TaW2Mo in P2/m by MACE-MPA-0 (machine-learned potential) => bulk elastic modulus 322 GPa
trigonal B6As5N in P31m, #157 by GFN1-xTB (tight binding) (remark: without LO-TO splitting) => highest-frequency Γ mode without LO–TO splitting 796 1/cm
rhombohedral TiAl3O6 in R3, #146, +2.25% equibiaxial strain in (0001), other strain components zero by PBEsol => net magnetization 0.10 μB/atom
cubic barium titanate in Pm-3m, #221, under uniaxial strain of -2% in the [001] direction by rigid-ion Morse (force field) => total energy per atom referenced to zero strain 2.255 meV per atom, tension-positive uniaxial stress -2.868 GPa